Simulation summary

Formula & Case & Theory & Remark & q_Bader(attacked As) [e] & Bader charge on the leaving Se atom [e] \\
\hline
amorphous As2Se3 & reaction As-Se + HCl → As-Cl + H-Se of one molecule with one As-Se bond, at one 2.41 Å bond picked as typical, with the attacked As bonded to 3 Se, and the leaving Se to 2 As at an angle of 93° to the bond, before the molecule comes & r2SCAN+rVV10 & a learned potential made the glass & 0.48 & -0.32 \\